First-principles data

| Crystal | Case | Method | Remark | Result |
|---|---|---|---|---|
| OH-terminated α-cristobalite SiO₂(101) with 4.9 single Si-OH groups per nm² | band of the O-H stretch of OH bonded to Si (one mode per cell) at the reacting site after the step Hf-O-H* + TiCl4 → Hf-O-TiCl3* + HCl (earlier: HfCl4 binds at O-H and loses Cl as HCl, then H2O replaces the grafted group's Cl with OH, releasing HCl (three times)), 1.6 nm² cell | r²SCAN+rVV10 | not checked against measurements; the product may have lower forms | infrared band strength per cell for out-of-plane polarisation 4.8 km/mol |
| β-Si₃N₄(0001) surface terminated with 6.0 NH₂ and 6.0 NH per nm² | band of the N-H stretch of hydrogen-bonded NH2 bonded to Hf and Si (the lower in wavenumber of 2 such; one mode per cell) at the reacting site before the step N-HfCl2(NH2)* + NH3 → N-HfCl(NH2)2* + HCl (earlier: HfCl4 binds at N-H and loses Cl as HCl, then NH3 replaces the grafted group's Cl with NH2, releasing HCl), 1.5 nm² cell | rev-vdW-DF2 | not checked against measurements | infrared band strength per cell for out-of-plane polarisation 13 km/mol |
| otherwise H-covered Si(110) | band of the bend of SiH bonded to three Si (4 modes per cell) beside the reacting site before the step BH3(g) → BH2* + H* (at two bonded surface atoms (bare Si and bare Si)), 1.3 nm² cell | PBEsol | not checked against measurements; rough, from few k-points | infrared band strength per cell, summed over the two in-plane axes 1100 km/mol |
| clean a-InGaZnO₄ | band of the rock of CH3 bonded to Ga (2 modes per cell) at the reacting site after the step AlMe2* → AlMe* + Me* (earlier: AlMe3 monomer dissociates at its bond to Me), 1.2 nm² cell | rev-vdW-DF2 | not checked against measurements; one small patch, and a learned potential made the glass; the product may have lower forms | infrared band strength per cell for out-of-plane polarisation 2.2 km/mol |
| bare Mo(110) | band of the symmetric Mo-C stretch of CH bonded to two C and three Mo (mixed with the Mo-C stretch of C bonded to three C and Mo; one mode per cell) at the reacting site after the step Pt(MeCp)Me3 → Pt(MeCp)Me2* + Me*, 1.1 nm² cell | r²SCAN+rVV10 | not checked against measurements; other bonds also changed, which the equation doesn't show; the product may have lower forms | infrared band strength per cell for out-of-plane polarisation 0.2 km/mol |
| clean Ru(0001) surface | band of the rock of CH3 bonded to N (mixed with the antisymmetric N-C stretch of CH3 bonded to N; the 3rd highest in wavenumber of 3 such; 2 modes per cell) at the reacting site before the step NMe2* → NMe* + CH3* (earlier: NMe2 is adsorbed alone), 1.0 nm² cell | r²SCAN+rVV10 | not checked against measurements | infrared band strength per cell for out-of-plane polarisation 0.0 km/mol |